the gas-phase dissociative ionization e⁻ + Te(CF3) → Te⁺ + CF3 + 2 e⁻
functional: CCSD(T)//ωB97X-D3(BJ)
remark: not checked against measurements
Eth (thermochemical, 0 K): 10.96 eV

gas-phase FeI(CO)2⁺ production via e⁻ + FeI(CO)3 → FeI(CO)2⁺ + CO + 2e⁻
functional: r2SCAN-D4//ωB97X-D3(BJ)
remark: not checked against measurements; a ground state's spin is unsure
Eth (thermochemical, 0 K): 9.54 eV

gas-phase NbCl5⁺ production via e⁻ + NbCl5(PH3) → NbCl5⁺ + PH3 + 2e⁻
functional: PBE0-D3(BJ)//ωB97X-D3(BJ)
remark: not checked against measurements
Eth (thermochemical, 0 K): 10.67 eV

dissociative electron attachment to gas-phase HNC yielding H⁻ and CN, parent molecule: hydrogen isocyanide
functional: ωB97M-V//ωB97X-D3(BJ)
remark: not checked against measurements
Eth (thermochemical, 0 K): 4.36 eV

electron-induced dipolar dissociation of gaseous Co(SiH3)(CO)2 into Co(CO)2⁺ and SiH3⁻
functional: ωB97M-V//ωB97X-D3(BJ)
remark: not checked against measurements; a ground state's spin is unsure
Eth (thermochemical, 0 K): 7.19 eV

formation of the WSCl⁺/Cl⁻ ion pair in electron collisions with free WSCl2 molecules
functional: B2GP-PLYP-D3(BJ)//ωB97X-D3(BJ)
remark: not checked against measurements; a ground state's spin is unsure; spin-contaminated
Eth (thermochemical, 0 K): 9.28 eV

gas-phase dissociative ionization e⁻ + WCl5(SMe) → WCl5 + SMe⁺ + 2 e⁻
functional: r2SCAN-D4//ωB97X-D3(BJ)
remark: not checked against measurements
Eth (thermochemical, 0 K): 10.70 eV

gas-phase dissociative electron attachment e⁻ + Mg(tBu)Cl → Mg(tBu)⁻ + Cl
functional: CCSD(T)//ωB97X-D3(BJ)
remark: not checked against measurements
Eth (thermochemical, 0 K): 3.76 eV

gas-phase dissociative electron attachment e⁻ + CoCp(OH2) → Co(OH2)⁻ (as loosely held pieces) + Cp
functional: PBE0-D3(BJ)//ωB97X-D3(BJ)
remark: not checked against measurements
Eth (thermochemical, 0 K): 2.34 eV

gas-phase dissociative ionization e⁻ + PH(NMe2) → P(NMe2) + H⁺ + 2 e⁻
functional: B2GP-PLYP-D3(BJ)//ωB97X-D3(BJ)
remark: not checked against measurements
Eth (thermochemical, 0 K): 16.69 eV

gas-phase electron-impact dissociative ionization e + AsOI2 → AsI2⁺ + O + 2e
functional: B2GP-PLYP-D3(BJ)//ωB97X-D3(BJ)
remark: not checked against measurements
Eth (thermochemical, 0 K): 11.32 eV

the gas-phase dissociative ionization e⁻ + MoCl5(SMe2) → MoCl4(SMe2) + Cl⁺ + 2 e⁻
functional: ωB97M-V//ωB97X-D3(BJ)
remark: not checked against measurements
Eth (thermochemical, 0 K): 14.52 eV

gas-phase dissociative ionization e⁻ + GeMeCl3 → GeMeCl2 + Cl⁺ + 2 e⁻
functional: ωB97M-V//ωB97X-D3(BJ)
remark: not checked against measurements
Eth (thermochemical, 0 K): 17.00 eV

gas-phase dissociative ionization e⁻ + ScHEt2 → ScHEt + C2H5⁺ + 2 e⁻
functional: B2GP-PLYP-D3(BJ)//ωB97X-D3(BJ)
remark: not checked against measurements
Eth (thermochemical, 0 K): 10.96 eV

gas-phase dissociative electron attachment e⁻ + BMe2I → BMe2⁻ + I
functional: ωB97M-V//ωB97X-D3(BJ)
remark: not checked against measurements
Eth (thermochemical, 0 K): 3.63 eV

gas-phase ion-pair formation e⁻ + ScCl3(NHMe2) → ScCl2(NHMe2)⁺ + Cl⁻ + e⁻
functional: r2SCAN-D4//ωB97X-D3(BJ)
remark: not checked against measurements
Eth (thermochemical, 0 K): 7.74 eV

formation of the Y(OH)⁺/O⁻ ion pair in electron collisions with free YO(OH) molecules
functional: B2GP-PLYP-D3(BJ)//ωB97X-D3(BJ)
remark: not checked against measurements
Eth (thermochemical, 0 K): 10.82 eV

electron-induced heterolytic cleavage of gas-phase Ta(SH) into the Ta cation and the SH anion
functional: PBE0-D3(BJ)//ωB97X-D3(BJ)
remark: not checked against measurements; a ground state's spin is unsure; an atom's spin-orbit lowering may be too small
Eth (thermochemical, 0 K): 8.62 eV

gas-phase SiH⁺ production via e⁻ + SiH(NCO) → SiH⁺ + NCO + 2e⁻
functional: ωB97M-V//ωB97X-D3(BJ)
remark: not checked against measurements
Eth (thermochemical, 0 K): 12.48 eV

gas-phase dissociative ionization e⁻ + CF3COMe → CH3C(O)CF2 + F⁺ + 2 e⁻, parent molecule: 1,1,1-trifluoroacetone
functional: B2GP-PLYP-D3(BJ)//ωB97X-D3(BJ)
remark: this method's mean absolute error is over its lab check's limit
Eth (thermochemical, 0 K): 22.28 eV

electron-induced cleavage of a free CoCl2(C2H4) molecule into neutral CoCl2, the C2H4⁺ fragment ion and 2 outgoing electrons
functional: PBE0-D3(BJ)//ωB97X-D3(BJ)
remark: not checked against measurements
Eth (thermochemical, 0 K): 10.81 eV

the gas-phase dissociative electron attachment e⁻ + InMe3 → InMe2⁻ + CH3
functional: PBE0-D3(BJ)//ωB97X-D3(BJ)
remark: not checked against measurements
Eth (thermochemical, 0 K): 1.44 eV

gas-phase dissociative electron attachment e⁻ + PCl2(OiPr) → PCl(OiPr) + Cl⁻
functional: r2SCAN-D4//ωB97X-D3(BJ)
remark: not checked against measurements
Eth (thermochemical, 0 K): -0.03 eV

the gas-phase dissociative ionization e⁻ + AlMe2(NH3) → AlMe2 + NH3⁺ + 2 e⁻
functional: CCSD(T)//ωB97X-D3(BJ)
remark: not checked against measurements
Eth (thermochemical, 0 K): 11.01 eV